TiNbMoC2 in #160; r2SCAN meta-GGA; product of resistivity and electron mean free path in the ab plane: 14.95 10⁻¹⁶ Ω m²; (ρλ)_c: 15.13 10⁻¹⁶ Ω m²; Poisson's ratio (Voigt–Reuss–Hill average): 0.256; vL (polycrystal): 7.743 km s⁻¹; polycrystalline transverse sound velocity: 4.432 km s⁻¹; Debye temperature from elastic wave velocities: 637.5 K
hcp Hf in P63/mmc; optB86b-vdW; product of resistivity and electron mean free path in the ab plane: 15.15 10⁻¹⁶ Ω m²; (ρλ)_c: 11.41 10⁻¹⁶ Ω m²
NbMoRhAl in #99; r2SCAN meta-GGA; product of resistivity and electron mean free path in the ab plane: 8.797 10⁻¹⁶ Ω m²; (ρλ)_c: 14.90 10⁻¹⁶ Ω m²
AlB2-type niobium diboride in #191; r2SCAN meta-GGA; product of resistivity and electron mean free path in the ab plane: 6.113 10⁻¹⁶ Ω m²; (ρλ)_c: 5.855 10⁻¹⁶ Ω m²